Task: estimate the HSE06 result for a (001)-oriented surface of TlFeBr3 (Pnma, #62) (film 22.6 angstroms in thickness).
Answer: largest spin moment on one atom 3.684 μB

Task: estimate the OFR2 result for a neutral Va_{Mo} center in VRuMo2O10 (P4, #75) (supercell size: 28 atoms).
Answer: density of states within about 0.4 eV of the Fermi level 0.176 states/eV per atom, spin polarisation near the Fermi level 51.42 %, net spin moment of the cell 1.636 μB and largest spin moment on one atom 0.358 μB